Simulation summary

According to DFT-r2SCAN, a cobalt-on-manganese substitution (Co_Mn) in cubic V-Mo-Mn compound VMoMn4 (space group #216) (1 in every 16 substituted) has a lattice parameter a of 6.571 Å, an avg. dopant–NN distance (6 neighbors) of 2.347 Å and a relative change in volume per atom of -0.254 %.

According to DFT-PBEsol, monoclinic Mn-Fe-Pt-Pd compound Mn2FePtPd8 (space group #8) has a theoretical energy gap of 0.00 eV.

At the DFT-HSE06 level, a neutral In vacancy (site 4 of 5) in In5AlN5As (space group P3m1) (36-atom cell) shows a theoretical highest occupied to lowest unoccupied eigenvalue gap of 0.000 eV.

According to DFT-PBEsol, the tetragonal ordered Sr0.8Ca0.2O (110) surface (space group #87) (5.6 Å thick) has a conduction band minimum below the vacuum level of 1.29 eV.